Simulation summary

Compound & System & Method & Isotropic ¹⁴N hfcc [MHz] & ¹⁴N anisotropic hyperfine constant b (A∥ = a + 2b) [MHz] & ¹⁴N nuclear quadrupole coupling constant [MHz] & Spin-up minus spin-down electron count in the atom's Voronoi cell [electrons] \\
\hline
aluminium nitride (AlN) & N vacancy complexed with an Y substitutional on Al, charge 0, spin 1/2, about Cs symmetry, nucleus: N with 4 Al at 1.92 to 1.93 Å and 1 Y at 2.85 Å, 2.85 Å from the atom with the most spin & DD-PBE0 on HSE06 geometries & 22.1 & 2.32 & 0.34 & 0.054 \\